Computed values

ordered ZnSe₀.₂₅S₀.₇₅ in #215, P substituting for Se, atomically ordered alloy by r2SCAN with HSE06 band edges + a polaron self-interaction correction (remark: may be too deep; the host's gap may be too narrow; this method missed its lab check) -> transition level above valence band (0/-1) 0.82 eV, transition level below conduction band (0/-1) 2.22 eV
initially clean Cu(111) surface with O at a coverage of 13.7 × 10¹⁴ cm⁻², recoil ejection of Cu from the surface, Cu launched straight out along the surface normal, 4×Cu-Cu + 2×Cu-O bonds, 0.93 Å under the highest atom, A = 0.66 nm², T = 0 K by r²SCAN (remark: this method missed its lab check on differences between elements' cohesive energies) -> frozen-atom removal energy (to take neutral Cu far away with every atom frozen) 4.88 eV
F dopant at the O site of amorphous Ga-Zn-O with cation ratio Ga:Zn = 2:1, on a fourfold-coordinated O site with Ga (1.85, 2.03 Å) and Zn (2.12, 2.15 Å) neighbors in the defect-free host by HSE (remark: a learned potential made the glass; not checked against measurements; one site in one model) -> Fermi level, counted upwards from the conduction band minimum, at which the ion takes two electrons and parts into a neutral O vacancy and a distant ion (charge +1) 0.37 eV
amorphous In-Ga-Zn oxide (In:Ga:Zn = 2:3:1), O atom (bonded to 1 In, 1 Ga and 1 Zn; 3.98 Å from the defect) at interstitial H (charge +1; as a hydroxyl; nearest metals Zn at 2.3 Å, Ga at 2.6 Å, In at 2.6 Å, In at 2.7 Å and Ga at 2.9 Å) by r²SCAN (remark: not checked against measurements; a learned potential made the glass; without the cell's charged background, about 0.2 eV higher per unit of positive charge; with the core hole its sign may differ) -> initial-state O 1s binding-energy shift (relative to its element's mean in the defect-free film) -0.14 eV, initial-state O 1s binding-energy shift (relative to the same atom without the defect) 0.02 eV
O adatom on Ir(211) precovered with 5.5 O atoms per nm², 1.09 nm² of surface per periodic cell by rev-vdW-DF2 -> shortest bond from adsorbate O to surface Ir 1.93 Å
gaseous YCl3(PH3), name: trichloro(phosphine)yttrium by binary-encounter-Bethe (BEB) theory on G0W0 levels//ωB97X-D3(BJ) (remark: not checked against measurements) -> total electron-impact ionization cross section at 100 eV 18.6 Å², total electron-impact ionization cross section at 200 eV 14.2 Å², total electron-impact ionization cross section at 500 eV 8.03 Å², total electron-impact ionization cross section at 1000 eV 4.79 Å²
monoclinic HfO₂, Cu-Sn pair (Cuᵢ–Sn(Hf)), charge +2, spin 1/2, about C1 symmetry, nucleus: Hf with 7 O at 2.05 to 2.21 Å, 2.96 Å from the atom with the most spin by DD-PBE0 on HSE06 geometries -> net spin on the atom (in its Voronoi cell) -0.002 electrons
Mo(110)/amorphous SiO₂/Mo(110) with an excess of 1.8 O atoms nm⁻², added N atom (bonded to 1 Si at 1.74 Å and 3 Mo at 2.14 Å; 1.5 Å outside the electrode's outer plane) at N on O's site (1.5 Å outside the electrode's outer plane) in a stack by r2SCAN ΔSCF (remark: atoms' shifts narrowly missed their lab check; one small model of the interface; the stack has a lower, rebuilt form; the oxide's binding energies are probably too high) -> core-level N 1s binding energy (from the Fermi level, calibrated to one measured line) 397.03 eV